First-principles data

[r²SCAN+rVV10] a free-standing (210) film of 12 cation layers cut from antipolar orthorhombic (Pbca) HfO2, indexed on a 10.0 × 5.2 × 5.0 Å cell, bare (remark: not checked against measurements): cation layer 1 effective coordination number (layers numbered from the surface, mean of top and bottom) = 5.3, cation layer 2 effective coordination number (layers numbered from the surface, mean of top and bottom) = 6.7, cation layer 3 effective coordination number (layers numbered from the surface, mean of top and bottom) = 6.9, cation layer 4 effective coordination number (layers numbered from the surface, mean of top and bottom) = 6.9, cation layer 5 effective coordination number (layers numbered from the surface, mean of top and bottom) = 6.9, cation layer 6 effective coordination number (layers numbered from the surface, mean of top and bottom) = 6.9
[r²SCAN+rVV10] isolated slab with 6 metal-atom layers built from bulk ferroelectric Pca21 Hf0.5Zr0.5O2 in the (010) orientation, polarization along the c axis, alternating Hf/Zr layers, coverage of 1 H2O per 27 Å² on each surface (remark: not checked against measurements): cation layer 1 effective coordination number (layers numbered from the surface, mean of top and bottom) = 6.1, cation layer 2 effective coordination number (layers numbered from the surface, mean of top and bottom) = 6.8, cation layer 3 effective coordination number (layers numbered from the surface, mean of top and bottom) = 6.8
[r²SCAN+rVV10] a free-standing (010) film of 6 cation layers cut from monoclinic (P21/c) ZrO2, with 2 × (O replaced by 2 F) on each face per 27 Å² cell (remark: not checked against measurements): cation layer 1 effective coordination number (layers numbered from the surface, mean of top and bottom) = 6.5, cation layer 2 effective coordination number (layers numbered from the surface, mean of top and bottom) = 6.7, cation layer 3 effective coordination number (layers numbered from the surface, mean of top and bottom) = 6.7